Task: estimate the HSE06+D3(BJ) result for ZrIBr2 (space group Amm2).
Answer: theoretical widest gap near the Fermi level 1.060 eV and theoretical gap between filled and empty levels 0.862 eV

Task: estimate the hybrid DFT (HSE06) result for an iron-on-cobalt substitution (Fe_{Co}) in Sr3CoC3N3 (space group P6_3/m) (1 out of 4).
Answer: lattice constant a 8.675 Å, lattice constant c 5.400 Å, mean distance from the doped site to its 3 nearest neighbours 1.756 Å and change in volume per atom 0.287 %

Q: What does DFT (PBEsol) give for Pd2Au2Ag3(100) surface (space group C2/m) (8.8 Å thick film)?
A: The surface energy is 1.6 J/m2.

Q: What does DFT (r2SCAN) give for RbMnVBr6(11-20) surface (space group P312) (13.3 Å thick film)?
A: The net magnetic moment is 0.8 μB/atom.